DFT results

| crystal | system | theory | remark | result |
|---|---|---|---|---|
| amorphous In-Ga-Zn-O (In:Ga:Zn = 1:4:1) | O atom (bonded to 1 In, 2 Ga and 1 Zn; to 1 In and 2 Ga without the defect; 2.65 Å from the defect) at an O vacancy with one H 2.6 Å away (charge -1; as H on metal; the missing O was bonded to 1 In and 2 Ga; the metals nearest to the vacant site are Ga at 1.4 Å, In at 1.9 Å, Ga at 2.1 Å, Zn at 3.1 Å and Ga at 3.4 Å) | HSE06 on r2SCAN geometries | such values missed their lab check; a learned potential made the glass; metals trap two of the electrons, and in HSE06 such forms are almost never as stable as charge +1 | ¹⁷O QCC (C_Q) -1.75 MHz |
| amorphous In-Ga-Zn-O (In:Ga:Zn = 3:2:1) | O atom (bonded to 2 In and 1 Ga; 3.75 Å from the defect) at an O vacancy (charge +2; the missing O was bonded to 3 In; nearest metals In at 2.0 Å, In at 2.3 Å, In at 2.4 Å, Ga at 3.1 Å and Ga at 3.4 Å) | r2SCAN | such values missed their lab check; a learned potential made the glass | ¹⁷O QCC (C_Q) 5.13 MHz; ηQ 0.40 |
| amorphous In-Ga oxide (In:Ga = 1:5) | O atom (bonded to 2 In and 2 Ga; 3.58 Å from the defect) at interstitial H (charge +1; as a hydroxyl; nearest metals Ga at 2.3 Å, In at 2.4 Å, Ga at 2.5 Å, In at 2.7 Å and Ga at 2.8 Å) | r2SCAN | such values missed their lab check; a learned potential made the glass | ¹⁷O QCC (C_Q) -2.57 MHz; ηQ 0.71 |
| amorphous In-Ga-Zn-O (In:Ga:Zn = 3:1:1) | O atom (bonded to 1 In, 1 Ga and 1 Zn; 3.74 Å from the defect) at an O vacancy with one H 2.7 Å away (charge -1; as H on metal; the missing O was bonded to 2 In and 1 Ga; the metals nearest to the vacant site are In at 1.5 Å, Ga at 1.7 Å, In at 2.9 Å, Zn at 3.2 Å and In at 3.3 Å) | r2SCAN | such values missed their lab check; a learned potential made the glass; metals trap two of the electrons, and in HSE06 such forms are almost never as stable as charge +1; includes a lasting rearrangement of the glass | ¹⁷O QCC (C_Q) 5.24 MHz; ηQ 0.87 |